Computed values

formula	symmetry	case	theory	result
monoclinic As4 La1 Mn4 Rb1	No. 12	shear strain of +2.25% between the [010] and [001] directions	PBE	nearest-neighbor distance averaged over all atoms 2.640 Å; minimum first-shell coordination distance d$_{min}$ of La 3.210 Å; d$_{max}$ from La to its first coordination shell 4.052 Å
rhombohedral C1 N1 Nb1 Ti1	No. 160	keeping the ZrNbCN lattice	PBEsol	nearest-neighbor distance averaged over all atoms 2.230 Å; ⟨d$_{NN}$⟩ (Ti site, 6-fold coordination) 2.241 Å
rhombohedral Al3 O6 Sc1	No. 148	keeping the GaAl$_{3}$O$_{6}$ lattice	PBEsol	nearest-neighbor distance averaged over all atoms 1.842 Å; ⟨d$_{NN}$⟩ (Sc site, 6-fold coordination) 2.048 Å
orthorhombic Mo1 Nb1 P3 Ta1	No. 38	+2% strain along [100], no Poisson relaxation	r2SCAN	nearest-neighbor distance averaged over all atoms 2.513 Å; minimum first-shell coordination distance d$_{min}$ of Nb 2.544 Å; d$_{max}$ from Nb to its first coordination shell 2.556 Å
Pt3 S1 Se4 Te1	-	two-dimensional (2D) nanosheet, uniaxial Δa/a$_{0}$ = +1.6% at fixed transverse dimensions, with a the shortest lattice vector	PBEsol	nearest-neighbor distance averaged over all atoms 2.480 Å; separation of the outermost nuclei along the surface normal 2.894 Å; minimum first-shell coordination distance d$_{min}$ of Pt 2.394 Å; d$_{max}$ from Pt to its first coordination shell 2.636 Å
rhombohedral Ga1 O6 Sc3	No. 146	under biaxial strain of +3% in the (11-20) plane, other dimensions fixed	r2SCAN	nearest-neighbor distance averaged over all atoms 2.045 Å; minimum first-shell coordination distance d$_{min}$ of Sc 2.064 Å; d$_{max}$ from Sc to its first coordination shell 2.283 Å
orthorhombic Ag6 Sb1 Sn1	No. 25	under biaxial strain of +3% in the (001) plane, other dimensions fixed	PBEsol	nearest-neighbor distance averaged over all atoms 2.957 Å; minimum first-shell coordination distance d$_{min}$ of Ag 2.937 Å; d$_{max}$ from Ag to its first coordination shell 3.116 Å
monoclinic ordered Ta$_{0.6}$Nb$_{0.4}$C	No. 8	keeping the Ta$_{3}$Nb$_{2}$N$_{5}$ lattice	PBEsol	nearest-neighbor distance averaged over all atoms 2.212 Å; ⟨d$_{NN}$⟩ (C site, 6-fold coordination) 2.216 Å
TiZnGa2	P4/mmm	+1.5% uniaxial strain along [001], other dimensions held	PBE	nearest-neighbor distance averaged over all atoms 2.799 Å; minimum first-shell coordination distance d$_{min}$ of Ti 2.799 Å; d$_{max}$ from Ti to its first coordination shell 2.808 Å
hexagonal Rh1 Ru3	No. 187	keeping the Ru$_{3}$Co lattice	PBEsol	nearest-neighbor distance averaged over all atoms 2.564 Å; ⟨d$_{NN}$⟩ (Rh site, 12-fold coordination) 2.630 Å
trigonal Bi1 Ge1 Sb3 Te7	No. 156	-2.4% strain along [1-100], no Poisson relaxation	rev-vdW-DF2	nearest-neighbor distance averaged over all atoms 3.008 Å; minimum first-shell coordination distance d$_{min}$ of Sb 2.994 Å; d$_{max}$ from Sb to its first coordination shell 3.184 Å
HfZrSi2O8	I-4m2	+2% biaxial strain in the (110) plane, other dimensions held	PBEsol	nearest-neighbor distance averaged over all atoms 1.733 Å; minimum first-shell coordination distance d$_{min}$ of O 1.649 Å; d$_{max}$ from O to its first coordination shell 1.651 Å
monoclinic Ga1 N5 Sc2 Y2	No. 12	keeping the Y$_{2}$Sc$_{2}$InN$_{5}$ lattice	r2SCAN	nearest-neighbor distance averaged over all atoms 2.226 Å; ⟨d$_{NN}$⟩ (Ga site, 6-fold coordination) 2.321 Å
TaNbRu2	P4/mmm	+1.6% biaxial strain in the (001) plane, other dimensions held	PBEsol	nearest-neighbor distance averaged over all atoms 2.722 Å; minimum first-shell coordination distance d$_{min}$ of Ru 2.684 Å; d$_{max}$ from Ru to its first coordination shell 3.138 Å
Zn2SnSiO6	R3	+2.4% biaxial strain in the (0001) plane, other dimensions held	PBEsol	nearest-neighbor distance averaged over all atoms 1.897 Å; minimum first-shell coordination distance d$_{min}$ of Zn 1.980 Å; d$_{max}$ from Zn to its first coordination shell 2.267 Å
hexagonal C2 Ge1 Ti1	No. 186	keeping the TiSiC$_{2}$ lattice	PBEsol	nearest-neighbor distance averaged over all atoms 1.946 Å; ⟨d$_{NN}$⟩ (Ge site, 4-fold coordination) 1.945 Å
Ba2SrSi6	P-3m1	+1.5% biaxial strain in the (10-10) plane, other dimensions held	PBEsol	nearest-neighbor distance averaged over all atoms 2.700 Å; minimum first-shell coordination distance d$_{min}$ of Sr 3.161 Å; d$_{max}$ from Sr to its first coordination shell 3.187 Å
WTaS4	P-6m2	on the lattice of WReS4	rev-vdW-DF2	nearest-neighbor distance averaged over all atoms 2.430 Å; ⟨d$_{NN}$⟩ (Ta site, 6-fold coordination) 2.445 Å
trigonal Ag2 O1	No. 164	keeping the Ag$_{2}$F lattice	PBE	nearest-neighbor distance averaged over all atoms 2.394 Å; ⟨d$_{NN}$⟩ (O site, 6-fold coordination) 2.394 Å
ordered GaSe$_{0.75}$S$_{0.25}$	-	two-dimensional (2D) nanosheet, -0.5% in-plane biaxial strain	PBEsol	nearest-neighbor distance averaged over all atoms 2.403 Å; separation of the outermost nuclei along the surface normal 4.880 Å; minimum first-shell coordination distance d$_{min}$ of S 2.357 Å; d$_{max}$ from S to its first coordination shell 2.357 Å
W3MoSi8	P2/m	+2.4% uniaxial strain along [001], other dimensions held	PBEsol	nearest-neighbor distance averaged over all atoms 2.599 Å; minimum first-shell coordination distance d$_{min}$ of W 2.610 Å; d$_{max}$ from W to its first coordination shell 2.671 Å
monoclinic C1 N3 Ti4	No. 12	+1.6% strain along [100], no Poisson relaxation	PBEsol	nearest-neighbor distance averaged over all atoms 2.114 Å; minimum first-shell coordination distance d$_{min}$ of C 2.106 Å; d$_{max}$ from C to its first coordination shell 2.119 Å
cubic Ge1 In1 Zn1	No. 216	keeping the LiInGe lattice	PBEsol	nearest-neighbor distance averaged over all atoms 2.723 Å; ⟨d$_{NN}$⟩ (Zn site, 4-fold coordination) 2.723 Å
hexagonal ordered W$_{0.5}$Mo$_{0.5}$SSe	No. 187	under biaxial strain of -3.6% in the (0001) plane, other dimensions fixed	rev-vdW-DF2	nearest-neighbor distance averaged over all atoms 2.455 Å; minimum first-shell coordination distance d$_{min}$ of S 2.405 Å; d$_{max}$ from S to its first coordination shell 2.405 Å
V2SSe3	P3m1	on the lattice of Nb2SSe3	PBE+D3(BJ)	nearest-neighbor distance averaged over all atoms 2.475 Å; ⟨d$_{NN}$⟩ (V site, 6-fold coordination) 2.487 Å
monoclinic Cu7 In3	No. 5	keeping the Ag$_{7}$In$_{3}$ lattice	PBE	nearest-neighbor distance averaged over all atoms 2.651 Å; ⟨d$_{NN}$⟩ (Cu site, 12-fold coordination) 3.020 Å
ordered Hf$_{0.5}$Ti$_{0.5}$Se$_{2}$	-	two-dimensional (2D) nanosheet	PBEsol	nearest-neighbor distance averaged over all atoms 2.572 Å; separation of the outermost nuclei along the surface normal 3.164 Å; unit cell dimension a 3.596 Å; b lattice parameter 6.228 Å; ⟨d$_{NN}$⟩ (Ti site, 6-fold coordination) 2.560 Å
rhombohedral Co1 Pd1	No. 166	+2.25% strain along [0001], no Poisson relaxation	PBE	nearest-neighbor distance averaged over all atoms 2.680 Å; minimum first-shell coordination distance d$_{min}$ of Co 2.680 Å; d$_{max}$ from Co to its first coordination shell 2.687 Å
trigonal As1 B3 In3 P5	No. 156	+2% strain along [0001], no Poisson relaxation	PBE	nearest-neighbor distance averaged over all atoms 2.212 Å; minimum first-shell coordination distance d$_{min}$ of P 1.979 Å; d$_{max}$ from P to its first coordination shell 2.538 Å
monoclinic Mo1 Si6 Ta1 W1	No. 8	shear strain of +3% between the [100] and [010] directions	PBEsol	nearest-neighbor distance averaged over all atoms 2.592 Å; minimum first-shell coordination distance d$_{min}$ of W 2.590 Å; d$_{max}$ from W to its first coordination shell 2.655 Å
TlSbZr2O6	Amm2	on the lattice of TlSbTi2O6	PBEsol	nearest-neighbor distance averaged over all atoms 2.022 Å; ⟨d$_{NN}$⟩ (Zr site, 4-fold coordination) 1.976 Å
monoclinic Ag2 Cu1 Sn1	No. 11	under biaxial strain of +4.5% in the (100) plane, other dimensions fixed	LDA	nearest-neighbor distance averaged over all atoms 2.755 Å; minimum first-shell coordination distance d$_{min}$ of Ag 2.708 Å; d$_{max}$ from Ag to its first coordination shell 3.350 Å